Calculated properties

The band of the Hf-O stretch of OH bonded to Hf (mixed with the motion of the slab's own bonds; the highest in wavenumber of 3 such; one mode per cell) at the reacting site before the step Hf-O-H* + SiCl4 → Hf-O-SiCl3* + HCl (earlier: HfCl4 binds at O-H and loses Cl as HCl, then H2O replaces the grafted group's Cl with OH, releasing HCl (three times)) on low-cristobalite SiO2(101) (single-silanol coverage: 4.9 nm⁻²) (lateral cell size 1.6 nm²) was studied in GGA-PBEsol (remark: not checked against measurements; less sure, as it couples to atoms that were held), where its absolute IR intensity A per cell (E-field perpendicular to the surface) equals 63 km/mol.

Within GGA-PBEsol, the band of the antisymmetric C-H stretch of CH3 bonded to Si (6 modes per cell) at the reacting site after the step Si-H* + SiMe3(NMe2) → Si-SiMe3* + HNMe2 on H/Si(111) at 1 ML coverage (one H atop each surface Si) (lateral cell size 1.2 nm²) (remark: not checked against measurements; the product may have lower forms) is found to have an absolute IR intensity A per cell (E-field perpendicular to the surface) of 9.7 km/mol.

Within rev-vdW-DF2, the band of the antisymmetric deformation of CH3 bonded to N (mixed with the umbrella of CH3 bonded to N; 8 modes per cell) at the reacting site after the step N-H* + SiMe2(NMe2)2 → N-SiMe(NMe2)2* + CH4 on β-Si3N4(0001) surface terminated with 6.0 NH2 and 6.0 NH per nm² (lateral cell size 1.5 nm²) (remark: not checked against measurements; the product may have lower forms) is found to have an absolute IR intensity A per cell (E-field perpendicular to the surface) of 31 km/mol.

The band of the rock of CH3 bonded to Si (mixed with the antisymmetric Si-C stretch of CH3 bonded to Si; the 3rd highest in wavenumber of 3 such; 3 modes per cell) at the reacting site after the step O-H* + SiMe3Cl → O-SiMe3* + HCl on hydroxylated m-HfO2(-111) with 2.3 terminal and 2.3 bridging OH groups per nm² (lateral cell size 1.3 nm²) was studied in GGA-PBEsol (remark: not checked against measurements; the product may have lower forms), where its absolute IR intensity A per cell (E-field perpendicular to the surface) equals 0.1 km/mol.

Within GGA-PBEsol, the band of the antisymmetric deformation of CH3 bonded to Si (6 modes per cell) at the reacting site after the step O-H* + SiMe3(NMe2) → O-SiMe3* + HNMe2 on amorphous Al2O3 with 7.2 OH per nm² (1.1 nm² cell) (remark: not checked against measurements; one small patch, and a learned potential made the glass; the product may have lower forms; rough, from few k-points) is found to have an IR intensity per cell summed over both in-plane directions of 10 km/mol.

The band of the antisymmetric deformation of CH3 bonded to O (2 modes per cell) at the reacting site before the step OMe* + H* → MeOH (earlier: MeOH dissociates at a bond to H) on bare ruthenium (0001) substrate (lateral cell size 1.0 nm²) was studied in GGA-PBEsol (remark: not checked against measurements), where its absolute IR intensity A per cell (E-field perpendicular to the surface) equals 0.2 km/mol.

The band of the antisymmetric Mo-O stretch of O bonded to Mo (one mode per cell) at the reacting site after the step O-H* + MoO2Cl2 → O-MoO2Cl* + HCl on hydroxylated MgO(111), with 13.1 bridging OH per nm² (lateral cell size 0.9 nm²) was studied in GGA-PBEsol (remark: not checked against measurements; the product may have lower forms), where its absolute IR intensity A per cell (E-field perpendicular to the surface) equals 0.0 km/mol.

The band of the N-H stretch of hydrogen-bonded NH2 bonded to Al (one mode per cell) at the reacting site after the step N-H* + SiMe3(NMe2) → N-SiMe3* + HNMe2 on AlN(10-10), with one NH2 on each top Al and one H on each top N (0.9 nm² cell) was studied in GGA-PBEsol (remark: not checked against measurements; the product may have lower forms; rough, from few k-points), where its IR intensity per cell summed over both in-plane directions equals 190 km/mol.